First-principles data

1. reaction SnCl₃Br(g) + e⁻ → SnCl₃⁻(g) + Br(g): CCSD(T)//ωB97X-D3(BJ) (remark: not checked against measurements) thermochemical threshold energy at 0 K -1.08 eV
2. dissociation of an isolated AlOBr molecule into AlO and Br⁻ upon capture of a free electron: B2GP-PLYP-D3(BJ)//ωB97X-D3(BJ) (remark: not checked against measurements) thermochemical threshold energy at 0 K 0.63 eV
3. the gas-phase dissociative electron attachment e⁻ + GaMe(Me-amd) → Ga(Me-amd) + CH3⁻, Me-amd: N,N'-dimethylacetamidinato: ωB97M-V//ωB97X-D3(BJ) (remark: not checked against measurements) thermochemical threshold energy at 0 K 1.19 eV
4. gas-phase ion-pair formation e⁻ + BBr3(thf) → BBr3⁻ + THF⁺ + e⁻, thf: tetrahydrofuran: PBE0-D3(BJ)//ωB97X-D3(BJ) (remark: not checked against measurements) thermochemical threshold energy at 0 K 8.88 eV
5. gas-phase dissociative ionization e⁻ + ZrCp(NMe2)3 → Zr(NMe2)3 + Cp⁺ + 2 e⁻: B2GP-PLYP-D3(BJ)//ωB97X-D3(BJ) (remark: not checked against measurements) thermochemical threshold energy at 0 K 12.50 eV
6. reaction GeFBr₂(g) + e⁻ → GeBr₂⁻(g) + F(g): ωB97M-V//ωB97X-D3(BJ) (remark: not checked against measurements) thermochemical threshold energy at 0 K 1.61 eV
7. gas-phase ion-pair formation e⁻ + AsHMe2 → AsMe2⁺ + H⁻ + e⁻: PBE0-D3(BJ)//ωB97X-D3(BJ) (remark: not checked against measurements) thermochemical threshold energy at 0 K 10.23 eV
8. the gas-phase dissociative electron attachment e⁻ + CuCl(NCMe) → Cu(NCMe) + Cl⁻, NCMe: acetonitrile: ωB97M-V//ωB97X-D3(BJ) (remark: not checked against measurements) thermochemical threshold energy at 0 K 1.53 eV
9. the gas-phase ion-pair formation e⁻ + SeOCl → SeO⁺ + Cl⁻ + e⁻: B2GP-PLYP-D3(BJ)//ωB97X-D3(BJ) (remark: not checked against measurements) thermochemical threshold energy at 0 K 8.52 eV
10. gas-phase dissociative electron attachment e⁻ + Hdmamp → dmamp + H⁻, parent molecule: 1-dimethylamino-2-methyl-2-propanol, dmamp: 1-dimethylamino-2-methyl-2-propoxyl radical: B2GP-PLYP-D3(BJ)//ωB97X-D3(BJ) (remark: not checked against measurements) thermochemical threshold energy at 0 K 3.97 eV
11. reaction CFBrI(g) + e⁻ → CFBr⁻(g) + I(g): ωB97M-V//ωB97X-D3(BJ) (remark: not checked against measurements) thermochemical threshold energy at 0 K -0.09 eV
12. the gas-phase ion-pair formation e⁻ + GeMeBr3 → GeBr3⁻ + CH3⁺ + e⁻: r2SCAN-D4//ωB97X-D3(BJ) (remark: not checked against measurements) thermochemical threshold energy at 0 K 9.31 eV
13. SiH(NSi₂H₆)⁺ formation from gas-phase SiH₂(NSi₂H₆) (e⁻ + SiH₂(NSi₂H₆) → SiH(NSi₂H₆)⁺ + H + 2e⁻): ωB97M-V//ωB97X-D3(BJ) (remark: not checked against measurements) thermochemical threshold energy at 0 K 10.36 eV
14. RuI⁺ formation from gas-phase RuOI (e⁻ + RuOI → RuI⁺ + O + 2e⁻): ωB97M-V//ωB97X-D3(BJ) (remark: not checked against measurements; a ground state's spin is unsure) thermochemical threshold energy at 0 K 12.39 eV
15. gas-phase ion-pair formation e⁻ + Ge(allyl)Cl3 → Ge(allyl)Cl2⁺ + Cl⁻ + e⁻: ωB97M-V//ωB97X-D3(BJ) (remark: not checked against measurements) thermochemical threshold energy at 0 K 7.89 eV
16. gas-phase dissociative ionization e⁻ + Hf(NMe2)3(NEtMe) → Hf(NMe2)2(NEtMe)⁺ + NMe2 + 2 e⁻: B2GP-PLYP-D3(BJ)//ωB97X-D3(BJ) (remark: not checked against measurements) thermochemical threshold energy at 0 K 9.34 eV